{"compound": "baddeleyite (ZrO2)", "system": "H_i–La_Zr complex, charge -1, spin 1/2, about C1 symmetry, nucleus: O with 3 Zr at 2.13 to 2.21 Å and 1 La at 2.43 Å, 2.2 Å from the atom with the most spin", "method": "r²SCAN on HSE06 geometries", "remark": "this charge is never the stable one; in a test radical the isotropic part was over 25% off the all-electron value", "¹⁷O hyperfine coupling (Axx + Ayy + Azz)/3 [MHz]": -4.70, "electron–nuclear dipolar coupling constant T for ¹⁷O (A∥ = A_iso + 2T) [MHz]": -3.77}